r2SCAN + SOC gives holes in tetragonal ZnBeS2 (I-42d) a thermopower S with 1e+18 carriers/cm³ at 600 K of 686 μV K⁻¹, a thermopower S with 1e+19 carriers/cm³ at 600 K of 489 μV K⁻¹, a thermopower S with 1e+20 carriers/cm³ at 600 K of 296 μV K⁻¹ and a thermopower S with 1e+21 carriers/cm³ at 600 K of 127 μV K⁻¹.

r2SCAN+rVV10 and r2SCAN gives ZnIn2Se2S2 (C2) a wavenumber of the most intense infrared band of 287 cm⁻¹, an intensity of the strongest IR band of 397 km/mol, a total integrated IR intensity of 1702 km/mol and a highest infrared-active longitudinal optical mode frequency of 333 cm⁻¹.

r2SCAN meta-GGA gives CaGa4 (C2/m) a median phonon energy weighted by contribution to the resistivity at 77 K of 8.3 meV.

HSE06 + SOC predicts that electrons in Ba2MgMoO6 (Fm-3m) has a thermopower S with 1e+18 carriers/cm³ at 900 K of -760 μV K⁻¹, a thermopower S with 1e+19 carriers/cm³ at 900 K of -562 μV K⁻¹, a thermopower S with 1e+20 carriers/cm³ at 900 K of -364 μV K⁻¹ and a thermopower S with 1e+21 carriers/cm³ at 900 K of -174 μV K⁻¹.

r2SCAN meta-GGA gives monoclinic Cu2ZnGeTe2S2 (C2) an εs of 14.

r2SCAN meta-GGA gives BaSnV2O8 (C2/m) a highest infrared-active longitudinal optical mode frequency of 993 cm⁻¹.

r2SCAN and r2SCAN+rVV10 predicts that orthorhombic La3SbS6 (Cmc21) has an index of refraction for a-polarized light of 2.489, a refractive index for polarisation parallel to the b-axis of 2.648 and a refractive index nc (E ∥ c) of 2.783.

r2SCAN+U predicts that orthorhombic FeSbO4 (Cmmm) has a volume of 11 Å3/atom.